Simulation summary

Task: estimate the DFT-LDA result for SnGeTe2 (space group P4/mmm).
Answer: computed band gap 0.00 eV

Task: estimate the GGA-PBEsol result for NaMgSb (space group P4/nmm) (-2% uniaxial strain along [110]).
Answer: lowest optical phonon at the zone centre (negative if imaginary) 73.13 cm⁻¹

Q: What does r²SCAN give for rhombohedral CuInSn₂O₆ (space group R3) (ε_[112̄0] = +2%, uniaxial) (remark: doubtful: the average over energy may be far from the value at the Fermi level itself, and can even change the other way)?
A: The density of states within about 0.2 eV of the Fermi level is 0.647 states/eV per atom.

Task: estimate the DFT-LDA result for Ti4MoSi3 (space group Cmmm) (at 8 GPa).
Answer: computed band gap 0.00 eV

Q: What does r²SCAN+rVV10 give for orthorhombic Rh₅CuAl₆ (space group Cmmm)?
A: The formation energy is -0.98 eV/atom.

Task: estimate the PET-MAD-S 1.6 (machine-learned potential) result for tetragonal Au₅Li₄ (space group I4/mmm).
Answer: shear modulus (Hill average) 16.55 GPa, Young's modulus (Hill average) 45.79 GPa, elastic constant C11 93.94 GPa, elastic constant C12 40.30 GPa, elastic constant C13 55.18 GPa and elastic constant C33 107.0 GPa

Q: What does r²SCAN give for tetragonal Ti₂Al₃ (space group I4/mmm)?
A: The computed band gap is 0.00 eV.

Q: What does GGA-PBEsol give for CoNi5 (space group P4/mmm) (+1.5% biaxial strain in the (001) plane)?
A: The density of states within about 0.2 eV of the Fermi level is 1.415 states/eV per atom, the spin polarisation near the Fermi level is -76.56 %, the largest spin moment on one atom is 1.723 μB, the energy relative to the unstrained cell is 4.469 meV/atom and the mean in-plane stress, positive in tension is 4.284 GPa.